Computed values

Q: What does PBEsol give for KMg4PAs2 [P4/mmm]?
A: The elastic constant C13 is 8.31 GPa, the elastic constant C33 is 42.72 GPa, the elastic constant C44 is 2.33 GPa and the Poisson's ratio (Hill average) is 0.314.

Q: What does PBEsol give for RuRhAl2 [P4/mmm]?
A: The elastic constant C13 is 142.2 GPa, the elastic constant C33 is 366.1 GPa, the elastic constant C44 is 128.6 GPa, the Poisson's ratio (Hill average) is 0.263, the longitudinal speed of sound in a polycrystal is 6.840 km/s and the transverse speed of sound in a polycrystal is 3.882 km/s.

Task: estimate the PBEsol result for SrCa3S4 [R-3m].
Answer: elastic constant C13 38.25 GPa, elastic constant C33 102.0 GPa, elastic constant C44 47.83 GPa, Poisson's ratio (Hill average) 0.227, longitudinal speed of sound in a polycrystal 6.127 km/s and transverse speed of sound in a polycrystal 3.643 km/s

Task: estimate the PBEsol result for La₂SnSe [No. 123].
Answer: elastic constant C13 15.09 GPa, elastic constant C33 154.5 GPa, elastic constant C44 20.64 GPa, Poisson's ratio (Hill average) 0.277, longitudinal speed of sound in a polycrystal 3.983 km/s and transverse speed of sound in a polycrystal 2.214 km/s

Q: What does vdW-DF-cx give for NaLiSe [P4/nmm]?
A: The elastic constant C13 is 18.27 GPa, the elastic constant C33 is 50.95 GPa, the elastic constant C44 is 20.46 GPa, the Poisson's ratio (Hill average) is 0.217, the longitudinal speed of sound in a polycrystal is 4.427 km/s and the transverse speed of sound in a polycrystal is 2.663 km/s.

Task: estimate the PBEsol result for La₂NiZn [No. 160].
Answer: elastic constant C13 24.35 GPa, elastic constant C33 18.82 GPa, elastic constant C44 21.67 GPa, Drude plasma energy (mean over directions) 2.805 eV, Drude plasma energy (in the basal plane) 3.037 eV and Drude plasma energy (along c) 2.271 eV

Q: What does PBEsol give for KRhS₂ [No. 164]?
A: The elastic constant C13 is 39.87 GPa, the elastic constant C33 is 111.7 GPa, the elastic constant C44 is 31.88 GPa, the Poisson's ratio (Hill average) is 0.278, the longitudinal speed of sound in a polycrystal is 5.324 km/s and the transverse speed of sound in a polycrystal is 2.951 km/s.

Q: What does rVV10 give for Na₂RuBr₆ [No. 148]?
A: The elastic constant C13 is 13.15 GPa, the elastic constant C33 is 28.40 GPa, the elastic constant C44 is 9.52 GPa, the largest spin moment on one atom is 1.358 μB and the Poisson's ratio (Hill average) is 0.309.

Task: estimate the HSE03+SOC result for AgCuZnSiS₄ [No. 82].
Answer: elastic constant C13 58.31 GPa, elastic constant C33 95.97 GPa, elastic constant C44 36.24 GPa, Poisson's ratio (Hill average) 0.326, longitudinal speed of sound in a polycrystal 5.131 km/s and transverse speed of sound in a polycrystal 2.609 km/s

Q: What does PBEsol give for Ta2NbAu [P4/mmm]?
A: The elastic constant C13 is 167.6 GPa, the elastic constant C33 is 264.2 GPa, the elastic constant C44 is 67.63 GPa, the Poisson's ratio (Hill average) is 0.361, the longitudinal speed of sound in a polycrystal is 4.304 km/s and the transverse speed of sound in a polycrystal is 2.006 km/s.

Q: What does PBEsol give for BeCdZn₂S₄ [No. 160]?
A: The elastic constant C13 is 48.54 GPa, the elastic constant C33 is 156.0 GPa, the elastic constant C44 is 25.84 GPa, the Poisson's ratio (Hill average) is 0.321, the longitudinal speed of sound in a polycrystal is 5.307 km/s and the transverse speed of sound in a polycrystal is 2.722 km/s.

Task: estimate the PBEsol result for Al4PAs2Sb [P-42m].
Answer: elastic constant C13 52.49 GPa, elastic constant C33 104.1 GPa, elastic constant C44 48.33 GPa, Poisson's ratio (Hill average) 0.272, Vickers hardness (empirical estimate) 5.652 GPa and longitudinal speed of sound in a polycrystal 5.761 km/s

Task: estimate the PBEsol result for CaCdOS [P63mc].
Answer: elastic constant C13 49.65 GPa, elastic constant C33 108.2 GPa, elastic constant C44 27.98 GPa, Poisson's ratio (Hill average) 0.317, longitudinal speed of sound in a polycrystal 5.019 km/s and transverse speed of sound in a polycrystal 2.600 km/s

Task: estimate the PBEsol result for BaMgBiH [No. 156].
Answer: elastic constant C13 19.22 GPa, elastic constant C33 33.49 GPa, elastic constant C44 28.68 GPa, Poisson's ratio (Hill average) 0.212, longitudinal speed of sound in a polycrystal 3.273 km/s and transverse speed of sound in a polycrystal 1.979 km/s

Task: estimate the PBEsol result for PdCu₂Ga [No. 123].
Answer: elastic constant C13 142.7 GPa, elastic constant C33 203.9 GPa, elastic constant C44 75.33 GPa, Poisson's ratio (Hill average) 0.359, longitudinal speed of sound in a polycrystal 4.904 km/s and transverse speed of sound in a polycrystal 2.302 km/s

Task: estimate the PBEsol result for In₃Ga₂Al₂P₇ [No. 160].
Answer: elastic constant C13 41.66 GPa, elastic constant C33 150.2 GPa, elastic constant C44 35.08 GPa, Poisson's ratio (Hill average) 0.276, Vickers hardness (empirical estimate) 6.039 GPa and longitudinal speed of sound in a polycrystal 5.690 km/s

Task: estimate the HSE06 result for TaAgZnIn [No. 99].
Answer: elastic constant C13 91.94 GPa, elastic constant C33 143.8 GPa, elastic constant C44 63.55 GPa, Poisson's ratio (Hill average) 0.313, longitudinal speed of sound in a polycrystal 4.099 km/s and transverse speed of sound in a polycrystal 2.139 km/s

Task: estimate the PBEsol result for LaPdSi [P-6m2].
Answer: elastic constant C13 79.11 GPa, elastic constant C33 98.99 GPa, elastic constant C44 21.69 GPa, Poisson's ratio (Hill average) 0.390, longitudinal speed of sound in a polycrystal 4.304 km/s and transverse speed of sound in a polycrystal 1.830 km/s

Task: estimate the PBEsol result for LuCaPO [No. 166].
Answer: elastic constant C13 53.17 GPa, elastic constant C33 61.39 GPa, elastic constant C44 54.49 GPa, Poisson's ratio (Hill average) 0.317, longitudinal speed of sound in a polycrystal 4.089 km/s and transverse speed of sound in a polycrystal 2.119 km/s

Task: estimate the PBEsol result for CaPdCuZn [No. 160].
Answer: elastic constant C13 24.09 GPa, elastic constant C33 72.01 GPa, elastic constant C44 17.33 GPa, Drude plasma energy (mean over directions) 6.262 eV, Drude plasma energy (in the basal plane) 6.914 eV and Drude plasma energy (along c) 4.693 eV

Q: What does HSE06 give for TiZrCu₂ [No. 99]?
A: The elastic constant C13 is 101.7 GPa, the elastic constant C33 is 188.0 GPa, the elastic constant C44 is 72.91 GPa, the Poisson's ratio (Hill average) is 0.295, the longitudinal speed of sound in a polycrystal is 5.442 km/s and the transverse speed of sound in a polycrystal is 2.937 km/s.

Task: estimate the PBEsol result for Nb₂PtCu [No. 139].
Answer: elastic constant C13 171.0 GPa, elastic constant C33 341.5 GPa, elastic constant C44 128.3 GPa, Drude plasma energy (mean over directions) 6.611 eV, Drude plasma energy (in the basal plane) 7.027 eV and Drude plasma energy (along c) 5.688 eV

Q: What does rVV10 give for Mo₂Sn₂PtS₁₀ [No. 164]?
A: The elastic constant C13 is 19.05 GPa, the elastic constant C33 is 43.20 GPa, the elastic constant C44 is 13.79 GPa, the largest spin moment on one atom is 0.092 μB and the Poisson's ratio (Hill average) is 0.250.

Task: estimate the PBEsol result for MgZn₃Se₄ [No. 156].
Answer: elastic constant C13 36.78 GPa, elastic constant C33 109.4 GPa, elastic constant C44 18.45 GPa, Poisson's ratio (Hill average) 0.327, longitudinal speed of sound in a polycrystal 4.353 km/s and transverse speed of sound in a polycrystal 2.208 km/s

Task: estimate the HSE12s result for L10 TaIr.
Answer: elastic constant C13 213.8 GPa, elastic constant C33 549.7 GPa, elastic constant C44 146.5 GPa, Poisson's ratio (Hill average) 0.327, longitudinal speed of sound in a polycrystal 4.884 km/s and transverse speed of sound in a polycrystal 2.477 km/s

Q: What does PBEsol give for CeZrPd₂Sb₂ [No. 164] (remark: not the ground state)?
A: The elastic constant C13 is 69.62 GPa, the elastic constant C33 is 112.0 GPa, the elastic constant C44 is 41.10 GPa, the largest spin moment on one atom is 0.559 μB, the Poisson's ratio (Hill average) is 0.320 and the longitudinal speed of sound in a polycrystal is 4.176 km/s.

Q: What does PBEsol give for Al₂CTe [No. 115]?
A: The elastic constant C13 is 67.44 GPa, the elastic constant C33 is 141.1 GPa, the elastic constant C44 is 46.12 GPa, the Poisson's ratio (Hill average) is 0.315, the longitudinal speed of sound in a polycrystal is 5.795 km/s and the transverse speed of sound in a polycrystal is 3.011 km/s.

Q: What does PBEsol+D3(BJ) give for Ga₂AlP₂As [No. 156]?
A: The elastic constant C13 is 46.28 GPa, the elastic constant C33 is 167.5 GPa, the elastic constant C44 is 40.56 GPa, the Poisson's ratio (Hill average) is 0.273, the Vickers hardness (empirical estimate) is 6.995 GPa and the longitudinal speed of sound in a polycrystal is 6.066 km/s.

Q: What does PBEsol give for SnHfO₃ [No. 160]?
A: The elastic constant C13 is 84.30 GPa, the elastic constant C33 is 162.5 GPa, the elastic constant C44 is 52.04 GPa, the Poisson's ratio (Hill average) is 0.312, the longitudinal speed of sound in a polycrystal is 5.084 km/s and the transverse speed of sound in a polycrystal is 2.656 km/s.

Task: estimate the HSE06 result for AlNbPt₂ [No. 123].
Answer: elastic constant C13 200.8 GPa, elastic constant C33 307.4 GPa, elastic constant C44 134.6 GPa, Poisson's ratio (Hill average) 0.330, longitudinal speed of sound in a polycrystal 4.991 km/s and transverse speed of sound in a polycrystal 2.514 km/s

Task: estimate the PBEsol result for GaAl₃As₂Sb₂ [No. 115].
Answer: elastic constant C13 46.15 GPa, elastic constant C33 89.28 GPa, elastic constant C44 42.90 GPa, Poisson's ratio (Hill average) 0.268, Vickers hardness (empirical estimate) 5.117 GPa and longitudinal speed of sound in a polycrystal 4.942 km/s

Task: estimate the LDA+SOC result for NaLiTa₂S₄ [No. 164].
Answer: elastic constant C13 46.47 GPa, elastic constant C33 149.5 GPa, elastic constant C44 53.47 GPa, Poisson's ratio (Hill average) 0.225, longitudinal speed of sound in a polycrystal 5.141 km/s and transverse speed of sound in a polycrystal 3.062 km/s